First-principles data

Crystal	Space group	System	Method	Remark	Formation energy per atom [eV atom⁻¹]
orthorhombic Fe3Ir2PdNi6	Pmm2	-	DFT-HSE06	doubtful	-0.2
tetragonal Cu2InBTe4	I-4	-	DFT (LDA)	doubtful: it includes the strain energy of another functional's geometry	0.0
hexagonal BaFe2Si	P63/mmc	-	MACE-MPA-0 (machine-learned potential)	-	-0.1
orthorhombic Ga2AlN3	C222	-	PET-OMAD-S (machine-learned potential)	-	-0.9
tetragonal FeZr2Ga2	P4/mbm	-	MS-PBEl	-	-0.5
orthorhombic WCoFe6	Fmmm	-	PET-OMat-S (machine-learned potential)	-	0.1
rhombohedral UO2H2	R-3m	-	DFT-r2SCAN	doubtful: it includes the strain energy of another functional's geometry	-1.6
tetragonal CsKSe	P4/nmm	-	SevenNet-0 (machine-learned potential)	-	-1.1
hexagonal Ti6ZnBi2	P-62m	-	SevenNet-0 (machine-learned potential)	-	-0.2
hexagonal CsNiF3	P63/mmc	spins ferromagnetic	WC	doubtful: it includes the strain energy of another functional's geometry	-2.1
trigonal MgZn3Se2Te2	P3m1	-	DFT (LDA)	doubtful: it includes the strain energy of another functional's geometry	-0.6
monoclinic AgH4C2N3Te2	P21/c	-	SevenNet-0+D3(BJ) (machine-learned potential)	doubtful: it relaxed to a cell whose proportions differ from the given one's by over 8%	0.0
trigonal Zr3NbGa2C2	P-3m1	P-3m1 order with 0% unlike pairs	DFT-PBEsol	-	-0.7
tetragonal Sc5Sb4S	I4/mmm	-	DFT-r2SCAN	-	-1.3
cubic Lu2Pb2O7	Fd-3m	-	rSCAN	doubtful: it includes the strain energy of another functional's geometry	-2.3
tetragonal CsNa2VO4	I-42m	-	DFT-PBEsol	-	-2.2
orthorhombic Pb2Te2Se	Cmcm	-	DFT-HSE06	doubtful: it includes the strain energy of another functional's geometry	-0.3
orthorhombic LuVPO	Pmma	-	BEEF-vdW	doubtful: it includes the strain energy of another functional's geometry	-1.6
monoclinic HfTiSSe3	Pm	-	r2SCAN+rVV10	-	-1.5
rhombohedral Ta5Si2C7	R3m	-	r2SCAN+rVV10	-	0.7
YLuZr6Cu4	I4mm	-	DFT-r2SCAN	-	-0.1
monoclinic HfZrTaSe6	Cm	-	DFT-r2SCAN	doubtful: it includes the strain energy of another functional's geometry	-1.3
trigonal CaSnSeO6	P312	-	WC	doubtful: it includes the strain energy of another functional's geometry	-1.6
Sc4Co2Cu	R-3m	-	GAM	doubtful: it relaxed to a cell whose proportions differ from the given one's by over 8%	0.1